- C$_{4}$Si$_{3}$Ti (space group P$\bar{4}$m2), at 16 GPa: GFN1-xTB (tight binding) volume 11 Å³ per atom
- Sc2Ga2InN5 (space group Immm): GGA-PBEsol volume 11 Å³ per atom